Task: estimate the transition-state theory on optB88-vdW//r2SCAN+rVV10 result for the reaction O-H* + Ru(EtCp)2 → O-Ru(EtCp)* + EtCpH (Ru(EtCp)2 = bis(ethylcyclopentadienyl)ruthenium) at a full inhibitor layer of (diethylamino)trimethylsilane (bound by SiMe3(NEt2) + H* → SiC3H9* + C4H11N; 0.7 per nm²) on methylated amorphous SiO2 (a model of SiOCH), with 2.8 Si-CH3 and 1.4 OH per nm² (1.45 nm² cell, gas at 10 Pa) (remark: not checked against measurements; one patch of a glass that a learned potential made; the slab may have a lower form; with estimated vibrations).
Answer: Arrhenius activation energy of the reaction from the adsorbed state (250 °C) 2.31 eV, log10 of the rate constant of the reaction from the adsorbed state in s⁻¹ (250 °C) -9.1, log10 of the reverse rate constant in s⁻¹ (250 °C) 6.9, Arrhenius activation energy of desorption of the gaseous product (250 °C) 1.35 eV, log10 of the rate constant of desorption of the gaseous product in s⁻¹ (250 °C) 6.2 and log10 of the reaction probability per collision (250 °C) -18.8